Simulation summary

## SiH3OC(CH3)(CHC(CH3)(O)) adsorbed on Ir(100)
r2SCAN+rVV10//rev-vdW-DF2 results
remark: the same calculation in rev-vdW-DF2 missed its lab check on binding energies; a lower, chelated state may have been missed
Gibbs free energy change on adsorption (harmonic) at 200 °C and 10 Pa: -1.04 eV
Gibbs free energy change on adsorption (harmonic) at 300 °C and 10 Pa: -0.73 eV
Gibbs free energy change on adsorption (harmonic) at 400 °C and 10 Pa: -0.42 eV

## NbI5(ads) → NbI4(ads) + I(ads) on NbSi2(10-12) (Si termination, H precoverage 9.8 nm⁻²), 1.53 nm² cell
harmonic transition-state theory on optB88-vdW//rev-vdW-DF2 results
remark: the same calculation in rev-vdW-DF2 missed its lab check on clean surfaces' barriers; the surface itself rearranges; the layer rearranges into a higher form than its reference, and a lower one may exist; any barrier to entering the layer is left out; may be too fast, as any rise to the separated fragments isn't counted
log10 γ (reaction probability per gas-phase collision with the surface, no blocking by the layer, 300 °C): 0.0

## amorphous indium gallium oxide with an atomic In:Ga ratio of 2:1, O atom (neighbours In at 2.14 Å (which has 6 O), In at 2.16 Å (5 O), In at 2.17 Å (6 O), In at 2.27 Å (5 O); 2.53 Å from the defect) at an O vacancy holding two H (charge 0; as two H on metals; the missing O was bonded to 1 In and 2 Ga; nearest metals Ga at 2.0 Å, Ga at 2.1 Å, In at 2.4 Å, In at 2.9 Å and Ga at 3.6 Å)
r2SCAN results
remark: such values missed their lab check; a learned potential made the glass
nuclear quadrupole coupling constant C_Q of ¹⁷O: 2.51 MHz
electric field gradient asymmetry parameter: 0.46

## AlN (aluminum nitride), pair made of B at the Al position and an Al monovacancy, charge -1, spin 1, about C1 symmetry, nucleus: Al with 4 N at 1.87 to 1.95 Å, 1.95 Å from the atom with the most spin
HSE06 results
remark: the sign means little, as η is near 1
e²qQ/h of ²⁷Al: 5.93 MHz
asymmetry parameter η: 0.93

## Ta2C (tantalum hemicarbide) [P-3m1], F at an interstitial site, under 1 bar each of HF and H2, if no compound forms
r2SCAN+rVV10 on rescaled r2SCAN geometries results
remark: not checked against measurements
log10 of the equilibrium concentration of dissolved F in atoms per host atom at 100 °C: -28.7
log10 of the equilibrium concentration of dissolved F in atoms per host atom at 400 °C: -18.3
log10 of the equilibrium concentration of dissolved F in atoms per host atom at 800 °C: -13.4

## diamond(100)-(2×1), with one H on each dimer atom, after adsorbing 15.8 O per nm², reaction 1/2 O2(g) → O(surface), 1.01 nm² cell
HSE06//r2SCAN+rVV10 results
remark: r2SCAN+rVV10 missed its lab check on metals
mean energy change of the reaction on going from zero to this coverage: -1.59 eV
interval-averaged reaction energy (coverage from 7.9/nm² to the current coverage): -1.40 eV

## α-Ga2O3 (R-3c) with Cl on 2.08% of the O sites (1.3×10²¹ cm⁻³), periodic array of neutral dopants, at the undoped r2SCAN lattice, no spin-orbit coupling
TASK on r2SCAN geometries results
remark: the same calculation in HSE06 missed its lab check
optical mass for the same number of electrons added to the frozen bands of the undoped host: 0.447 mₑ
unscreened Drude plasma frequency of the pure host with equivalent rigid-band electron doping: 2.00 eV

## polar o-phase (Pca21) ZrO2 (111) film with 6 layers of metal ions and vacuum on both sides, polar axis c, with 1 × (OH⁻ added on the positive face and H⁺ added on the negative face), doped with 1 Ti for Zr per 46 Å² cell, dopants in the middle layers
LDA on r2SCAN+rVV10 geometries results
remark: not checked against measurements
E_sol (from rutile TiO2, releasing m-ZrO2): 0.447 eV per Ti

## (101)-oriented α-cristobalite SiO2 with a single-silanol surface concentration of 4.9 × 10¹⁴ cm⁻², C atom (in C4H13N2Si; bonded to 3 H and N; one of 4 alike) of the adsorbed product of the step O-H* + SiH(NMe2)3 → O-SiH(NMe2)2* + HNMe2, coverage 0.61 per nm²
PBEsol ΔSCF on r2SCAN+rVV10 geometries results
remark: not checked against measurements; the product may have lower forms
ΔBE(C 1s) vs. C bonded to 3 H and N in SiH(NMe2)3(g): 0.04 eV

## WC [P-6m2], WC-type structure, in compression along [0001], other stresses relaxed
r2SCAN results
length of the most stretched W–C bond at 10% compressive strain: 2.141 Å
length of the most stretched W–C bond at 12% compressive strain: 2.133 Å
length of the most stretched W–C bond at 14% compressive strain: 2.126 Å
length of the most stretched W–C bond at 16% compressive strain: 2.122 Å
length of the most stretched W–C bond at 18% compressive strain: 2.127 Å
length of the most stretched W–C bond at 19% compressive strain: 2.136 Å

## second transition state in the aqueous oxidation of the Ge-Si bond of GeH3-SiH3 (a cluster model of SiGe) by H2O2 with NH3, 3 further explicit waters, etchant at 1 mol/L, its parts already together, multistep oxidation; at this point: Ge-O forms, Ge-Si breaks, O-O breaks and H transfer
ωB97M-V/SMD//B3LYP-D4 results
Wiberg bond order (WBO) of the germanium–silicon bond to the leaving group: 0.61
IAO partial charge of the central Ge: 0.05 e
IAO charge on the leaving Si: 0.74 e
Wiberg bond index of the forming Ge–O bond: 0.13

## elementary step AlH2(CH3)* → AlH(CH3)* + H* at the Al/Ru-terminated (110) surface of RuAl
r2SCAN+rVV10//rev-vdW-DF2 results
remark: the same calculation in rev-vdW-DF2 missed its lab check; the slab's lower magnetic state isn't used
transition-state energy relative to the gas-phase reactant: -4.39 eV

## lattice diffusion of C in W
RPBE results
remark: the same calculation in r2SCAN missed its lab check
activation energy for diffusion (including any defect formation energy): 1.48 eV

## As2Se3 [C2/m], Te on Se's site, on the 4i site with 3 As neighbours at a mean 2.62 Å, in the growth that favours it most, with chemical potentials relative to the elements of -0.01 eV for Te and -0.2 eV for Se
r2SCAN+rVV10 with HSE06 band edges results
remark: a lower state may be missing; not checked against measurements
charge-state 0 formation energy (EF at the VB maximum): -0.02 eV
formation energy (EF = Eg/2): -0.02 eV

## polar Pca2₁ ZrO2 with cation-site fractions of 6.25% La and 3.12% Mo, stress-free, one quasi-random Zr29La2MoO64 cell, uniform polarization reversal through the tetragonal structure
LDA results
remark: not checked against measurements
barrier height for polarization switching: 28.8 meV per formula unit
E_reversed − E_initial (dopants fixed in place): -10.6 meV per formula unit
spontaneous polarization Ps (half the switched charge along c): 53.5 μC/cm2

## zinc-blende ZnS [F-43m], pair made of Al at the Zn position and Na at the Zn position, in its lowest form at each charge
HSE06 results
remark: not checked against measurements
formation energy change ΔE_form of the defect in charge state 0 for a -1.5% hydrostatic change in cell volume: 84 meV
formation energy change ΔE_form of the defect in charge state 0 for a +1.5% hydrostatic change in cell volume: -84 meV
strain-induced change in formation energy of the defect in charge state 0, most favourable orientation, (001) biaxial strain of -2%: 73 meV
strain-induced change in formation energy of the defect in charge state 0, most favourable orientation, (001) biaxial strain of +2%: -117 meV
strain-induced shift in formation energy for the lowest-energy defect orientation, uniaxial stress along [110], -1% strain, q = 0: 18 meV
strain-induced shift in formation energy for the lowest-energy defect orientation, uniaxial stress along [110], +1% strain, q = 0: -34 meV

## normal spinel magnesium aluminate, Ir at the Mg position
HSE06 results
zero-phonon energy for electron capture at a centre of charge +1: 4.18 eV
dFC (electron capture, initial charge state +1): 1.32 eV
mean phonon energy of the q → q − 1 electron-capture transition with q = +1: 80 meV
lower bound on the Huang–Rhys factor S for electron capture in charge state +1: 16.5
classical nonradiative multiphonon (NMP) barrier for electron capture in charge state +1: 1.54 eV
emission peak energy for radiative electron capture in charge state +1: 2.86 eV

## vanadium at the Mo(110)//bcc Ta(110) coincidence interphase boundary, one solute atom per 0.63 nm², matched at 9:8 surface cells, rotated by 19.5°, Ta strained by 1.1% and 1.1%
RPBE results
remark: not checked against measurements; an idealized interface, with no sites tried inside the Ta; an atom of the conductor has entered the other material
E_seg,min (from a bulk Mo substitutional site, negative if bound): 0.05 eV

## zinc-blende GaP [F-43m], Te on P's site next to a vacancy of Ga, charge +1, spin 3/2, about C3v symmetry, nucleus: Ga with 3 P at 2.34 to 2.35 Å and 1 Te at 2.68 Å, 4.58 Å from the atom with the most spin, mean of 3 alike
DD-PBE0 on HSE06 geometries results
remark: the ground state is unsure; the isotropic part lacks core polarization
isotropic hyperfine parameter a(⁶⁹Ga): 3.70 MHz
⁶⁹Ga anisotropic hyperfine parameter b (A∥ = a + 2b): 2.58 MHz

## S out-diffusion at Al-terminated Al3Ti(110), 1.4 S atoms/nm², from its most stable site 2.15 to 5 Å deep to that on the surface
RPBE on rescaled rev-vdW-DF2 geometries results
remark: not checked against measurements; metastable, as a structure with a displaced host atom lies over 1 eV lower; the saddle leads to a state with a displaced host atom; not the effective barrier, as the route passes a lower minimum that would trap the atom
energy of the saddle point relative to the starting site, without zero-point energy: 0.85 eV

## F-43m BAs with [Si_As] = 2.3×10²¹ cm⁻³ (6.25% of As sites), periodic array of neutral dopants, at the undoped r2SCAN lattice, no spin-orbit coupling
HSE06 on r2SCAN geometries results
remark: this method missed its lab check
calculated band gap change of the undoped host at the same hole concentration in a jellium background: -0.035 eV
hole optical mass in the jellium-doped pure host at equal carrier density: 0.374 mₑ
unscreened Drude plasma frequency of the pure host with equivalent jellium-compensated hole doping: 2.90 eV

## TS for the homogeneous vapor-phase exchange of ligands that converts Ni(CH2CHCH2)2 and GeH4 into NiH(CH2CHCH2) and GeH3CH2CHCH2, singlet path
ωB97X-D3(BJ) results
interatomic distance R(Ge-C) of the incipient bond: 2.19 Å
Mayer bond order (MBO) of the Ge–C bond being formed: 0.67

## M-phase (P21/c) HfO2 (-111) film with 6 layers of metal ions and vacuum on both sides, bare, doped with 2 Y for Hf and 1 O vacancy per 44 Å² cell, dopants in the middle layers
r2SCAN+rVV10 results
remark: not checked against measurements
dopant-induced mean bond-vector change of cation layer 1 (counted from each surface and averaged over both faces): 0.08 Å
dopant-induced mean bond-vector change of cation layer 2 (counted from each surface and averaged over both faces): 0.12 Å
dopant-induced mean bond-vector change of cation layer 3 (counted from each surface and averaged over both faces): 0.27 Å

## polar orthorhombic hafnium oxide [Pca21], pair made of Ta at the Hf position and Y at the Hf position, charge +1, spin 1/2, about C1 symmetry, nucleus: Ta with 7 O at 1.92 to 2.25 Å, part of the defect, 4.84 Å from the atom with the most spin
HSE06 results
remark: the electron may be partly the host's own
Voronoi atomic spin population ρ: 0.000 electrons